[HSE06] O-vacancy defect near the interface of an amorphous La2O3 film on amorphous HfO2, 0.4 Å into the amorphous HfO2 from interface 2, at a site bonded to 3 Hf + 1 La (remark: one site in one model; the glass itself may hold the carrier; this method missed its lab check): (0/-1) charge transition level above the VBM of amorphous La2O3 = 4.16 eV, conduction band minimum of amorphous La2O3 minus the (0/-1) charge transition level = 0.57 eV, (0/-1) charge transition level above the VBM of amorphous HfO2 = 4.90 eV, conduction band minimum of amorphous HfO2 minus the (0/-1) charge transition level = 0.66 eV
[HSE06] oxygen-vacancy–fluorine complex near the interface of an amorphous La2O3 film on amorphous SiO2, 0.3 Å into the amorphous SiO2 from interface 1 (remark: one site in one model; a metastable level; the glass itself may hold the carrier; this method missed its lab check): (+1/0) charge transition level above the VBM of amorphous La2O3 = 4.56 eV